First-principles data

TaNb₂VSe₈ (space group R3m) | r2SCAN+rVV10 | formation enthalpy -0.94 eV/atom
Gd₄TiO₄Te₄ (space group C2/m) | r2SCAN meta-GGA | volume 22.0 Å³/atom
Ni₄InSn₆ (space group I-42m) | r2SCAN meta-GGA | mean Ni Bader volume 14.1 Å3 | mean In Bader volume 22.6 Å3 | mean Sn Bader volume 22.6 Å3
NbMnPd₄ (space group C2/m) | r2SCAN+SOC | MAE/V 0.20 MJ/m³ | magnetic anisotropy ΔE 0.12 meV per magnetic atom